* dried amorphous SiO<sub>2</sub> with strained, exposed Si sites, 1.4 free OH/nm² and adsorbed SiF<sub>4</sub>, coverage 0.69 per nm², reacted: split into SiF3 (on O) and F (on Si), 1 Si-F bond opened: HSE06-D3//r2SCAN+rVV10 (remark: the same calculation in r2SCAN+rVV10 missed its lab check; one small patch, and a learned potential made the glass; the surface is metastable, as it has a lower form; other products may be lower) reactive adsorption energy from the gas (negative if exothermic) -3.42 eV